According to r²SCAN+rVV10, Si(110), H-capped at every top Si atom, with I in place of 4.8 H per nm² (simulation cell with a 1.25 nm² cross-section parallel to the surface) (remark: from a provisional projection) has an average back-bond ICOHP to Si before surface modification (bonds that stay intact, surface Si that receives 1 added I) of -5.56 eV and a ⟨ICOHP⟩ of intact Si–Si backbonds, after modification, surface Si with 1 added I of -5.57 eV.
According to r²SCAN+rVV10, initially bare NiSi(010), in the setting Pnma, whose b is the shortest axis, after adsorbing 10.6 N per nm² (1.13 nm² cell) (remark: a rebuilt layer, which a real surface needn't reach; from a provisional projection; the starting surface has a lower form) has an initial-state average ICOHP of the back bonds to Si left unbroken, for surface Ni that gains 1 added N neighbors of -1.93 eV and a bond-averaged ICOHP for intact back bonds from surface Ni with 1 added N to neighboring Si, after modification of -1.83 eV.